DFT results

## Hf4PtS6Se4 in P3m1
LDA results
calculated minimum vertical band gap: 1.020 eV

## BaBiS3 in Imma
SevenNet-0 (machine-learned potential) results
E_form: -0.94 eV per atom

## FeCuN in P4/nmm
PBEsol results
net spin moment: 0.66 μB per atom

## Pt5In in P-62m, (0001) in-plane biaxial strain of +1.6%
mBEEF results
calculated band-gap energy: 0.00 eV

## MgAg2Zn3 in P6/mmm
mBEEF results
N(E) within ~0.2 eV of EF: 0.278 states/eV per atom

## Pt3Rh in Pm-3m, under 2 GPa
PET-OMAD-S (machine-learned potential) results
atomic volume: 14.5 Å^3/atom

## HfCu3S4 in P-43m
vdW-DF2 results
N(E) within ~0.2 eV of EF: 1.150 states/eV per atom
isotropic shear modulus μ (Hill approximation): 14.11 GPa
Young's modulus (Voigt–Reuss–Hill average): 35.83 GPa
elastic stiffness coefficient c11: 58.06 GPa
elastic stiffness coefficient c12: 9.87 GPa
elastic stiffness coefficient c44: 9.71 GPa

## Ba2AgAuSb2 in Pc
PET-MAD-S 1.6 (machine-learned potential) results
transverse acoustic velocity vT in polycrystalline form: 1.906 km/s
Debye temperature from elastic constants: 199.2 K